First-principles data

Within r2SCAN meta-GGA, AlSrSiH (space group P3m1, No. 156) is found to have an average phonon frequency of the Sr atoms of 110 cm-1, an average phonon frequency of the Al atoms of 284 cm-1, an average phonon frequency of the Si atoms of 262 cm-1 and an average phonon frequency of the H atoms of 1005 cm-1.

Within r²SCAN+U, RuCoBa2O6 (space group C2/m, No. 12) is found to have an average phonon frequency of the Ba atoms of 100 cm-1, an average phonon frequency of the Co atoms of 278 cm-1, an average phonon frequency of the Ru atoms of 265 cm-1 and an average phonon frequency of the O atoms of 405 cm-1.

Within r2SCAN meta-GGA, CaBaSi (space group P4/nmm, No. 129) is found to have a phonon band center of 140 cm-1, a Debye temperature from the mean phonon frequency of 269 K, a width of the largest phonon bandgap of 0 cm-1, a vibrational energy at 0 K of 26.1 meV per atom and a specific heat capacity at constant volume c_V (T = 298 K) of 0.348 J/(g K).

Within r2SCAN meta-GGA, DyAsO4 (space group I41/amd) is found to have an average phonon frequency of the Dy atoms of 144 cm-1, an average phonon frequency of the As atoms of 343 cm-1 and an average phonon frequency of the O atoms of 464 cm-1.